Li2ZrN2 (P-3m1, no. 164), absolute temperature 300 K by r2SCAN => phononic part of the thermal conductivity for heat flow along the crystallographic a axis 16 W m⁻¹ K⁻¹, b-direction phonon thermal conductivity k_ph 16 W m⁻¹ K⁻¹, κ_ph ∥ c 8.0 W m⁻¹ K⁻¹
BaGe2O5 (Cmce, no. 64), absolute temperature 600 K by r2SCAN => lattice component of thermal conductivity (κ_l) 2.5 W m⁻¹ K⁻¹, k_L (no isotope scattering) 2.6 W m⁻¹ K⁻¹, lattice thermal conductivity including grain-boundary scattering (100 nm grains) 2.1 W m⁻¹ K⁻¹, lattice thermal diffusivity 0.82 mm²/s, heat capacity at constant volume (C_v) 3.10 MJ/(m³ K), heat-capacity-weighted anharmonic linewidth-to-frequency ratio in percent 3.8